## hexagonal Ca2YGa6 (space group P6/mmm), (10-10)-oriented surface, 12.7 Å film
DFT-PBEsol results
remark: doubtful
mean distance to the nearest neighbour: 2.737 Å
distance between the film's outermost nuclei: 11.31 Å
shortest distance between two atoms: 2.520 Å

## tetragonal Ti3GaC (space group P4/mbm), (100)-oriented surface, 11.6 Å film
MACE-MPA-0 (machine-learned potential) results
surface energy: 2.37 J/m²

## Sc3Co2Si4 (space group C2/m)
DFT-PBEsol results
bulk modulus: 134 GPa

## Ca2AgCu3Sn4 (space group C222), Zr substituting for Ca, 1 in 6
DFT-r2SCAN results
density of states within about 0.4 eV of the Fermi level: 0.346 states/eV per atom

## ordered inverse spinel Mg2TiO4, W-on-Ti substitution, 1 in 4
DFT-PBEsol results
net spin moment of the cell: 1.999 μB
largest spin moment on one atom: 0.968 μB

## tetragonal LaRh2GaGe (space group I4mm)
r²SCAN+SOC results
density of states within about 0.4 eV of the Fermi level: 0.473 states/eV per atom

## triclinic CaNb3O8 (space group P1), Zr-on-Nb substitution (site 3 of 3), 1 in 9
DFT-r2SCAN results
substitution energy: -2.96 eV

## orthorhombic ZrPtGe (space group Pnma), (001)-oriented surface, 3.8 Å film
r²SCAN+SOC results
density of states within about 0.2 eV of the Fermi level: 0.857 states/eV per atom

## monoclinic HfTiS4 (space group C2/m), isolated sheet, 4 layers
r²SCAN+rVV10 results
ionization potential: 6.40 eV

## monoclinic Ba2SiSSe3 (space group P21/m)
DFT-HSE06 results
calculated widest gap near the Fermi level: 3.298 eV
calculated gap between filled and empty levels: 3.298 eV

## monoclinic Cs3RbCd2Pb2 (space group Pm), Tl-on-Pb substitution (site 2 of 2), 1 in 8
SOGGA results
remark: doubtful: it includes the strain energy of another functional's geometry
substitution energy: 0.67 eV

## trigonal CoAs2O6 (space group P-31m), (11-20)-oriented surface, 4.8 Å film
DFT-PBEsol results
remark: not the ground state
surface energy: 1.07 J/m²